Calculated properties

r2SCAN+rVV10 gives a top Al atom (originally bonded to 3 F and 3 O) carrying 1 PMe3 on fluorinated alpha-Al2O3(0001), 10.2 F/nm² (restructured surface, 1.37 nm² supercell) (remark: a state may be metastable; the starting site has a lower form; the surface has many rebuilt forms, and lower ones may exist) a Bader charge of the Al atom of 2.56 e, a combined Bader charge of the ligands of 0.14 e, an outward atomic displacement of Al of -0.02 Å, a d_min(Al–surface) of 1.79 Å and a CN of Al to the surface (remaining bonds, excluding ligands) of 5.